DFT results

When the (110) surface of γ-AlTi (P4/mmm) (thickness t = 10.0 Å) is calculated with SevenNet-l3i5 (machine-learned potential), the surface energy per unit area is 1.52 J/m2.
We ran PBEsol on a neutral Fe vacancy (next to 2 Fe and 10 Mn) in tetragonal Fe$_3$Mn$_5$ (I4/mmm) (supercell size: 32 atoms) and found that its N(E) within ~0.4 eV of E$_F$ is 1.550 states/eV per atom, its spin polarization near the Fermi level is -0.49 %, its M$_{tot}$ per cell is 0.262 Bohr magnetons and its highest spin magnetic moment among all atomic sites is 0.193 Bohr magnetons.
We ran PBE on monoclinic SnSi$_2$O$_6$ (C2) and found that its volume per atom is 14.9 Å³ per atom.
We ran PET-OMat-S+D3(BJ) (machine-learned potential) on a neutral Se interstitial in HfZrS3Se (P3m1) (24-atom cell, from the pure elements) and found that its formation energy E$_f$ is 1.79 eV.
We ran PBE on tetragonal Se$_7$S (I4/mmm) and found that its E$_f$ is 0.23 eV per atom.
When orthorhombic ordered TiGa$_{0.5}$Al$_{0.5}$ (Pmmm) is calculated with PET-OMat-S (machine-learned potential), the bulk elastic modulus is 108 GPa.
When tetragonal Ga$_2$PN (P-4m2) is calculated with PBEsol, the density ρ is 4.985 g/cc, the mean nearest-neighbour (NN) spacing is 2.099 Å, the mean P–neighbor distance (4 nearest neighbors) is 2.282 Å and the mean N–neighbor distance (4 nearest neighbors) is 2.038 Å.
We ran r²SCAN on B2 NiBe and found that its E$_f$ is -0.46 eV per atom.
We ran PBEsol+D3(BJ) on a freestanding sheet of GaSe and found that its ionization potential is 5.72 eV.
We ran PBEsol on a substitutional In impurity at the Cd site in tetragonal Al$_2$CdS$_4$ (I4$_1$/amd) (1 out of 4) (remark: doubtful) and found that its substitution energy E$_{sub}$ is 1.26 eV.
We ran LAK on the (10-10) surface of rhombohedral SnPbS$_2$ (R-3m) (thickness t = 7.1 Å) (remark: doubtful: it includes the strain energy of another functional's geometry) and found that its surface energy per unit area is 0.12 J/m2.
When a freestanding sheet of CdCl2-type NiCl$_2$ (1L nanosheet) is calculated with r2SCAN0, the highest spin magnetic moment among all atomic sites is 1.725 Bohr magnetons.
We ran PBEsol on the (100) surface of orthorhombic Ga$_2$InAs$_3$ (Imm2) (thickness t = 10.2 Å) and found that its surface energy per unit area is 0.62 J/m2.
When the (010) surface of orthorhombic ordered PdSi$_{0.5}$Ge$_{0.5}$ (Pmc2$_1$) (thickness t = 18.5 Å) is calculated with r²SCAN, the N(E) within ~0.2 eV of E$_F$ is 0.351 states/eV per atom.
When a substitutional Co impurity at the Mn site in orthorhombic Mn$_2$CaO$_4$ (Fddd) (1 out of 8) is calculated with PBE, the cell parameter a is 6.850 Å, the length of lattice vector b is 9.071 Å, the unit-cell edge length c is 10.92 Å, the ⟨d⟩ from the doped site to its 4 NNs is 1.903 Å and the change in average atomic volume is -0.250 %.
When a substitutional Ag impurity at the Mg site (site 2 of 2) in hexagonal SnAlMg$_6$ (P-6m2) (1 out of 18) is calculated with r²SCAN, the substitution energy E$_{sub}$ is -0.03 eV.